Calculated properties

S adsorbed on clean ZrN(100), coverage 14.3 nm⁻² (0.84 nm² cell) was studied in r²SCAN+rVV10 (remark: a rebuilt layer, which a real surface needn't reach; its electronic state is in doubt; the slab may be too thin), where its Φ equals 4.93 eV and its modification-induced work function change, ΔΦ equals 2.64 eV.
Within RPBE//r²SCAN+rVV10, bare Ir(100) following oxygen adsorption, 3.4 × 10¹⁴ cm⁻² O added (1.18 nm² cell) (remark: r2SCAN+rVV10 missed its lab check on level shifts) is found to have a Φ of 5.67 eV and a modification-induced work function change, ΔΦ of 0.27 eV.
A freestanding 1.22-nm-diameter nanowire oriented along the [0001] direction of Cu-Al compound Cu$_2$Al$_3$ (P$\bar{3}$m1) (40 atoms per repeat, as Al24Cu16) was studied in PBEsol on rescaled r²SCAN geometries (remark: this method missed its lab check on elements' work functions), where its work function Φ equals 4.46 eV.
Within RPBE//r²SCAN+rVV10, the tungsten (110) surface with a half-monolayer (2×1) oxygen overlayer in threefold hollow sites, after adsorption of 3.5 chlorine atoms per square nanometer (1.13 nm² cell) (remark: r2SCAN+rVV10 missed its lab check on level shifts) is found to have a Φ of 4.77 eV and a modification-induced work function change, ΔΦ of -0.07 eV.
Within DFT-r2SCAN, a freestanding 0.8 nm thick membrane with (100) surface orientation, made of copper dialuminide (I4/mcm) (8 atomic layers, both faces Al-terminated and cut 1.09 Å above the next Al layer, with 3.5 N atoms/nm² adsorbed in an ordered layer on the top face) (remark: this method missed its lab check on elements' work functions; partly reconstructed from the ideal cut) is found to have an average work function of the top and bottom surfaces of 4.38 eV.
Within rev-vdW-DF2//r²SCAN+rVV10, bare Pd(100) following chlorine adsorption, 13.2 × 10¹⁴ cm⁻² Cl added (1.21 nm² cell) (remark: a rebuilt layer, which a real surface needn't reach; its electronic state is in doubt; r2SCAN+rVV10 missed its lab check on level shifts; r2SCAN+rVV10's magnetism here may be an artefact) is found to have a Φ of 6.06 eV and a modification-induced work function change, ΔΦ of 0.67 eV.
A freestanding 0.73 nm thick membrane with (100) surface orientation, made of osmium monosilicide (Pm$\bar{3}$m) (5 atomic layers, both faces Si-terminated) was studied in DFT-r2SCAN (remark: this method missed its lab check on elements' work functions; magnetic here, unlike the bulk, perhaps spuriously), where its work function Φ equals 5.11 eV.
Within r²SCAN on rescaled PBEsol geometries, a freestanding 0.79 nm thick membrane with (0001) surface orientation, made of cobalt metal (P6$_3$/mmc) (4 atomic layers, with 9.6 N atoms/nm² adsorbed in an ordered layer on the top face) (remark: this method missed its lab check on elements' work functions) is found to have an average work function of the top and bottom surfaces of 5.63 eV.